Simulation summary

Formula, System, Theory, Remark, C_Q (e²qQ/h) of ⁶⁷Zn [MHz], η (EFG)
low-density amorphous InGaZnO4 (5.24 g/cm³), "Zn atom (neighbours O at 1.91, 1.98, 2.01 and 2.09 Å; nearest metal Zn at 3.11 Å; 2.3 Å from the defect) at an O vacancy (charge +2; the missing O was bonded to 2 In and 1 Zn; nearest metals In at 2.0 Å, In at 2.1 Å, Zn at 2.3 Å, Ga at 3.1 Å and Zn at 3.2 Å)", LAK on r²SCAN geometries, such values missed their lab check; a learned potential made the glass; includes a lasting rearrangement of the glass, 20.0, 0.58